First-principles data

amorphous gallium-zinc oxide (2:1 Ga:Zn), Zn atom (bonded to 4 O; 3.55 Å from the defect) at interstitial H (charge -1; as H on metal; nearest metals Zn at 1.6 Å, Ga at 1.9 Å, Ga at 2.9 Å, Ga at 2.9 Å and Ga at 3.0 Å)
functional: HSE06 on r2SCAN geometries
remark: such values missed their lab check; a learned potential made the glass; usually not the lowest form at this charge
quadrupole coupling C_Q of ⁶⁷Zn: -11.4 MHz